Calculated properties

| Crystal | Space group | Theory | Result |
|---|---|---|---|
| SnGe7 | R3 | GGA-PBEsol | average volume per atom 22.0 Å³/atom |
| Al₃AgLi₂Te₆ | P31m | LAK | m_h* (harmonic average over directions) 0.397 m₀ |